Computed values

At the r²SCAN level, interstitial H near the interface of amorphous SiO2 on amorphous InGaZnO4 (model 2) (d = 0.2 Å from interface 1 into a-InGaZnO4, bonding: 1 O (q = +1), 1 In + 1 Zn (q = -1)) (remark: one site in one model; one charge is only metastable; the glass itself may hold the carrier; includes a wider rearrangement of the stack; the same calculation in HSE06 missed its lab check) shows a transition level above valence band of amorphous InGaZnO4 (+1/-1) of 2.37 eV.
According to HISS, an O vacancy with 2 N in place of 2 O beside it near the interface of amorphous Al2O3 on amorphous InGaZnO4 (within non-crystalline Al2O3, 0.6 Å from interface no. 1) (remark: one site in one model; a metastable level in HSE06; includes a wider rearrangement of the stack; the same calculation in HSE06 missed its lab check) has a transition level above valence band of amorphous InGaZnO4 (+3/+2) of 1.85 eV, a transition level above valence band of amorphous InGaZnO4 (+2/+1) of 2.26 eV and a transition level above valence band of amorphous InGaZnO4 (+1/0) of 2.40 eV.